crystal, symmetry, case, method, remark, result
Sc₃TlN₂, #194, -, r²SCAN, -, formation enthalpy -1.59 eV per atom
Ir₂Mo, #63, "neutral V_Ir defect, Ir-rich", r²SCAN, -, formation energy 2.70 eV
UNiSr₂O₆, #14, "element: O, face: (0 0 1)", r2SCAN+U, -, surface oxygen vacancy formation energy 4.40 eV
MoZrGe, #62, (101) surface plane, r²SCAN, -, E_vac − EF 3.67 eV
SiO2, Ibam, Bi on Si's site, "the study of a defect (r2SCAN, against HSE06's band edges, with one trapped carrier's self-interaction removed)", -, "formation energy of the defect with the Fermi level at mid-gap, under growth conditions that favour it 2.52 eV"
double perovskite ZnSr₂TeO₆, #87, -, r²SCAN, -, weighted surface energy of the Wulff shape 1.12 J/m2; percentage of total facet area from the dominant form in the equilibrium morphology 59 %; flatness of the Wulff construction 1; elongation of the Wulff shape 1; sphericity of the Wulff shape 0.94; formation energy of a 5 nm nanoparticle -2.118 eV per atom
BeHg₂Te₃, #9, carriers: holes, HSE, -, HSE06 hole effective mass along the lightest direction 0.33 m0; HSE06 hole effective mass along the heaviest direction 0.52 m0; assured HSE06 hole DOS effective mass 0.48 m0; hole Fermi surface complexity factor (HSE06) 1.2; assured Nv*K* for holes (HSE06) 1.2; smallest HSE06 direct gap between the top two valence bands near the band edge 0.04 eV
HgMn₂Ti₃, #123, (001) surface plane, r²SCAN, -, surface energy σ 1.38 J/m2
GaCuTeS, #24, -, HSE, -, theoretical band-gap energy 1.35 eV
Hf4BN3, Pm-3m, -, GGA-PBEsol, -, bulk modulus 254 GPa
Cd(C₄H₄N₂)(SCN)₂, #12, (100) surface plane, r2SCAN+rVV10, -, ionisation potential from a semi-local functional 6.30 eV; electron affinity (semilocal DFT) 4.04 eV
TiHfN, #156, -, r²SCAN, -, ρ_calc 9.52 g/cm^3; energy above the convex hull of competing phases 65 meV/atom; cohesive energy per atom 6.63 eV per atom; Fermi-level density of states 0.84 per eV per atom
t-Fe₃B, #82, (310) surface plane, r²SCAN, -, surface energy σ 2.61 J/m2
Rh₁₄Ra₅B₁₀, #69, -, r²SCAN, -, formation enthalpy -0.37 eV per atom
Ba₂Si₃O₈, #4, Hᵢ defect, "the study of a defect (r2SCAN, against HSE06's band edges)", -, "formation energy of the defect with the Fermi level at mid-gap, under growth conditions that favour it 0.94 eV"
CuPt₂Ti, #139, (112) surface plane, r²SCAN, -, r²SCAN adsorption energy of OH -1.14 eV; r²SCAN adsorption energy of OOH 2.51 eV; E_ads(OH) − E_ads(OOH) (r2SCAN) -3.643 eV
LuCuS2, P3m1, (0001) surface, r²SCAN, may be polar, surface energy σ 0.54 J/m2
NaMgAs, P4/nmm, -, r²SCAN, -, bulk modulus 37 GPa
ordered Mg₀.₅Zn₀.₅S, #115, -, HSE, -, HSE06 Raman shift of the most intense line above 50 cm⁻¹ 110 cm⁻¹; dS/dΩ of the strongest Raman line with ω > 50 cm⁻¹ (HSE06) 27.0 10⁻⁹ per cm and steradian; sum of HSE06 scattering efficiencies of all Raman peaks above 50 cm⁻¹ excluding longitudinal optical phonons 36.1 10⁻⁹ per cm and steradian; fraction of the total integrated Raman intensity in the strongest peak (HSE06) 75 %; HSE06 maximum zone-center phonon frequency without the non-analytical term correction 346 cm⁻¹
Zr4Zn2O, Fd-3m, (111) surface, r²SCAN, -, r2SCAN-calculated energy of nondissociative adsorption of CH₄ -0.13 eV
Ga₆La₄O₁₅, #46, (100) surface plane, r²SCAN, -, surface energy σ 1.26 J/m2
CuCa₂LiN₂, #136, -, r²SCAN, -, ρ_calc 3.25 g/cm^3; energy above the convex hull of competing phases -43 meV/atom; cohesive energy per atom 3.96 eV per atom
perovskite VHoO₃, -, -, r2SCAN+U, -, OH adsorption free energy -0.73 eV; oxygen evolution overpotential η 1.71 V; ΔG_O* − ΔG_OH* 0.28 eV
CaGeO₃, #63, (130) surface plane, r²SCAN, -, surface energy σ 0.82 J/m2
WTi₇N₈, #225, -, r2SCAN+rVV10, -, mean atomic volume 9.5 Å3/atom
ZrMg₂O₄, #91, (110) surface plane, r²SCAN, -, r2SCAN-calculated energy of nondissociative adsorption of H₂ -0.12 eV
Ni₈Co₂Mn, #12, -, r²SCAN, -, max. atomic moment 3.51 Bohr magnetons; saturation magnetisation μ_0M_s 1.28 T; magnitude of the spin polarization at the Fermi level 64 %; min(E_non-FM) − EFM 50 meV per magnetic atom
NbTiC, #156, spin polarisation off, r²SCAN, -, mean atomic volume 13.5 Å3/atom
Sn₂Ti₆As, #189, -, r²SCAN, -, formation enthalpy -0.57 eV per atom
ordered ZnSe₀.₂₅S₀.₇₅, #160, Li_Zn defect, "the study of a defect (r2SCAN, against HSE06's band edges)", -, "formation energy of the defect with the Fermi level at mid-gap, under growth conditions that favour it -0.26 eV"
Ta₂MnZn₂O₈, #15, -, HSE, -, theoretical band-gap energy 3.96 eV
RbO₆, #15, (20-1) surface plane, r²SCAN, perhaps lowered by a distortion, surface energy σ 0.17 J/m2